Calculated properties

We ran r2SCAN on polar orthorhombic (Pca21) HfO2 with Gd on 6.25% of the cation sites, Sc on 6.25% of the cation sites and compensating vacancies on 3.12% of the O sites (stress-free, one quasi-random Hf28Gd2Sc2O62 cell, uniform polarization reversal with oxygen crossing the cation planes, through Pbcm) (remark: the same calculation in r2SCAN+rVV10 missed its lab check; real films switch at far lower fields) and found that its intrinsic coercive field from the maximum slope of the switching path, forward is 21.3 MV/cm and its intrinsic coercive field for backward switching, from the steepest slope of the energy path is 22.6 MV/cm.

When wurtzite AlN with In on 33.3% of the cation sites ((0001) film at -2% biaxial strain, one quasi-random Al32In16N48 cell, uniform polarization reversal through the layered hexagonal structure) is calculated with PBEsol (remark: the same calculation in r2SCAN+rVV10 missed its lab check; real films switch at far lower fields), the intrinsic coercive field from the maximum slope of the switching path, forward is 51.3 MV/cm and the intrinsic coercive field for backward switching, from the steepest slope of the energy path is 52.4 MV/cm.